DFT results

When a single germanium adatom on a bare RuAl(110) surface is calculated with r2SCAN+rVV10 (remark: this method missed its lab check on barriers; the slab's magnetism may be an artefact), the Ea for hopping along the second-fastest diffusion direction is 1.076 eV.